Formula; Space group; System; Method; Remark; Result
beta-zinc diphosphide; -; H in an interstitial position; the study of a defect (r²SCAN, against HSE06's band edges); -; formation energy of the defect with the Fermi level at mid-gap, under growth conditions that favour it 1.75 eV
Co3ThSi2; P6/mmm; -; r²SCAN; the magnetic order is undecided; "maximum on-site magnetic moment 0.39 Bohr magnetons; magnetization 0.00 T; absolute spin polarisation at the Fermi level 0.00 %; energetic preference for ferromagnetism over the lowest-lying alternative ordering -2 meV per magnetic atom"